With an optimally tuned hybrid (PBE-based, with a spin-orbit correction), we obtain for lithium zinc antimonide (F4̄3m) an excess of the minimum direct energy gap over E_g as predicted by the optimally tuned hybrid of 0.35 eV. With r2SCAN, averaged at 300 K, we obtain for thallium antimony sulfide (C2/c) a mean hole effective mass m_h* of 0.55 m_0. Calculations on Pd2CuH2 (I4/mmm) with PBEsol with the coupling to phonons yield a Sommerfeld coefficient of 3.09 mJ/(mol K²). With PBEsol, we obtain for BaSbTe₂ (P4/mmm) (wavelength: 532, thickness: 10) a smallest principal value of ħω_p of 5.26 eV, a reflectivity R(λ = 532 nm) of 56 %, a negative of the ratio of the real to the imaginary part of the permittivity at 532 nm of 0.54, a CIELAB lightness of 81, a redness (a*) of 2 and a CIE b* of 11.